Calculated properties

We ran optB88-vdW on InAlN2 in R3m (remark: doubtful: it includes the strain energy of another functional's geometry) and found that its formation energy is -0.7 eV/atom.

We ran PBE+U on LiTlCr4O9 in C2/m and found that its formation energy is -1.9 eV/atom.

We ran r2SCAN on SiGe5P8 in Pm (remark: doubtful: it includes the strain energy of another functional's geometry) and found that its formation energy is 0.2 eV/atom.

When RuCu2Co3 in P3m1 is calculated with MACE-MPA-0 (machine-learned potential), the formation energy is 0.1 eV/atom.

We ran PET-OMat-S (machine-learned potential) on Cu6InAuS4 in R-3 and found that its formation energy is 0.0 eV/atom.

We ran PBE on Sr2ZrTiO6 in P4/mmm and found that its formation energy is -3.2 eV/atom.

When Ti3Mo3Al2C4 in P-3m1 is calculated with LDA (remark: doubtful: it includes the strain energy of another functional's geometry), the formation energy is -0.6 eV/atom.

We ran PBE on Ge2N2O in Cmc21 and found that its formation energy is -0.5 eV/atom.

We ran optB86b-vdW on Sc5AlN6 in C2/m (remark: doubtful: it includes the strain energy of another functional's geometry) and found that its formation energy is -2.0 eV/atom.

We ran PBE on HfSnO4 in P-421m and found that its formation energy is -2.5 eV/atom.

We ran SevenNet-0 (machine-learned potential) on Co4SnP in P-6m2 and found that its formation energy is 0.0 eV/atom.

We ran PBEsol on CuIn in R-3m and found that its formation energy is 0.2 eV/atom.